Formula  Functional  Total magnetic moment per atom [μB/atom]
Heusler Fe₂VAl  DFT (LDA)  0.00